PET-MAD-S 1.6 (machine-learned potential) run on CoNiSi4 (P4/mmm), (101) face, 6.2 Å film finished: surface energy = 1.50 J/m^2
DFT-LDA run on TaWSe4 (Pmmn), ultrathin sheet, 2 layers finished: calculated band gap = 0.00 eV
DFT (PBEsol) run on Mg3SeTe2 (I-4m2), neutral missing Mg atom (next to 4 Te), 30-atom cell finished: net spin magnetic moment per cell = 2 Bohr magnetons, maximum local spin moment = 0.208 Bohr magnetons
BLYP run on α-SnO (P4/nmm) finished: calculated direct band gap = 2.039 eV; vs measured: smallest direct gap 2.27 eV
DFT (r2SCAN) run on CuZnO2 (P3m1) finished: average DOS within approximately ±0.4 eV of the Fermi level = 0.687 states/eV per atom
rev-vdW-DF2 run on HfZr2Ti3N6 (Cm), S substituting for N (next to 1 Hf, 3 Ti and 2 Zr), 16.7% S finished: average DOS within approximately ±0.4 eV of the Fermi level = 0.418 states/eV per atom
PBE+D3(BJ) run on In3TeSeS (Cm) finished: avg. interlayer spacing = 8.537 angstrom
PET-MAD-S 1.6 (machine-learned potential) run on LiCu3 (I4/mmm) finished: formation energy per atom = -0.02 eV per atom
optB86b-vdW run on CoNiAs2 (P-3m1), (11-20) face, 7.2 Å film finished: work function φ = 5.13 eV
DFT (r2SCAN) run on O3-type NaCrS2 (R-3m), (11-20) face, 3.5 Å film finished: surface energy = 0.68 J/m^2
DFT (r2SCAN) run on ScBiFe2O6 (R3) (remark: not the ground state; doubtful: the average over energy may be far from the value at the Fermi level itself, and can even change the other way) finished: average DOS within approximately ±0.4 eV of the Fermi level = 0.014 states/eV per atom
DFT (r2SCAN) run on ThNi2B2C (I4/mmm), Fe-on-Ni substitution, 1 in 10 finished: a = 3.679 angstrom, lattice constant c = 10.15 angstrom, average bond length at the dopant site (4 nearest neighbors) = 2.050 angstrom, volume change per atom = -0.080 %
DFT (PBEsol) run on AgCu2Sn (Cmcm) finished: formation energy per atom = 0.02 eV per atom
PET-OMat-S (machine-learned potential) run on Al2CS (R3m), N-on-C substitution, under -2% of biaxial strain in the (0001) plane (on the ordered crystal's own axes), 1 in 7 finished: substitutional energy = -2.18 eV
DFT-LDA run on ordered Ge0.2Si0.8 (R3m), neutral missing Ge atom (site 1 of 2), 30-atom cell, Si-rich (remark: doubtful: it includes the strain energy of another functional's geometry) finished: E_form = 3.98 eV
SevenNet-0 (machine-learned potential) run on CsMgBr3 (R-3m) finished: bulk modulus B = 16 GPa
DFT (PBEsol) run on MnCoB4 (Pmm2) finished: average DOS within approximately ±0.2 eV of the Fermi level = 0.265 states/eV per atom, G_VRH = 165.1 GPa, Young's modulus (Voigt–Reuss–Hill average) = 415.4 GPa, Poisson's ratio (Hill) = 0.258, polycrystalline longitudinal sound velocity = 9.409 km s⁻¹, polycrystalline transverse sound velocity = 5.371 km s⁻¹
PBE+D3(BJ) run on SnPt3S2Se6 (P3m1) (remark: doubtful: it relaxed to a cell whose proportions differ from the given one's by over 8%) finished: average DOS within approximately ±0.4 eV of the Fermi level = 0.191 states/eV per atom
PW91 run on FeMo2 (P-3m1), (11-20) surface, 6.5 Å film finished: total magnetic moment per atom = 0.83 μB per atom
DFT-LDA run on TaWN2 (P3m1) finished: average DOS within approximately ±0.2 eV of the Fermi level = 0.739 states/eV per atom, avg. Fermi velocity vF = 2.819 10⁵ m/s
MACE-MPA-0 (machine-learned potential) run on ordered Ba0.5Sr0.5Zr0.5Ti0.5O3 (Pm) finished: formation energy per atom = -3.30 eV per atom
DFT (PBE) run on hcp Ru, (10-10) face, 18.8 Å film finished: ⟨dNN⟩ = 2.646 angstrom, film thickness (nucleus to nucleus) = 17.08 angstrom, minimum atomic pair distance r_min = 2.618 angstrom
rigid-ion Morse (force field) run on BaSr2Zr3O9 (P-3m1) finished: volume per atom = 14.5 Å3/atom
PET-MAD-S 1.6 (machine-learned potential) run on ordered SbTe0.5Se0.5 (P3m1), Cl-on-Se substitution (site 1 of 3), 1 in 12 (remark: doubtful: it includes the strain energy of another functional's geometry) finished: substitutional energy = -0.04 eV
r2SCAN+rVV10 run on SnGe4SeTe4 (Cm), neutral Te-on-Ge antisite (site 3 of 4), 30-atom cell, from the pure elements (remark: doubtful) finished: E_form = 1.18 eV
DFT (PBEsol) run on ordered W0.8Mo0.2 (C2/m), (100) face, 6.4 Å film finished: average DOS within approximately ±0.2 eV of the Fermi level = 1.021 states/eV per atom
DFT (r2SCAN) run on GeSc2Se2Te2 (R3m), Cl substituting for Se (3-fold site), 1 in 8 (remark: doubtful: it includes the strain energy of another functional's geometry) finished: substitutional energy = -0.36 eV
DFT (PBE) run on Al3P2As (I-4m2), (100) face, 5.9 Å film finished: ⟨dNN⟩ = 2.383 angstrom, film thickness (nucleus to nucleus) = 4.507 angstrom, minimum atomic pair distance r_min = 2.349 angstrom
rev-vdW-DF2 run on MoSiC2 (P63mc), (11-20) surface, 7.8 Å film finished: work function φ = 4.82 eV
DFT (PBE) run on fluorite-type PtAl2 (Fm-3m), neutral Pt vacancy, 48-atom cell finished: mean outward displacement of first-shell atoms from the defect site = -0.026 angstrom, maximum atomic displacement in the host lattice = 0.039 angstrom
PET-MAD-S 1.6 (machine-learned potential) run on ZrTaNb2N4 (P3m1), (11-20) face, 4.5 Å film finished: surface energy = 2.66 J/m^2
r2SCAN+D3(BJ) run on ordered MoS0.75Se0.75Te0.5 (Pm), neutral Te antisite on the Se site (site 3 of 3), 24-atom cell, from the pure elements finished: E_form = 0.72 eV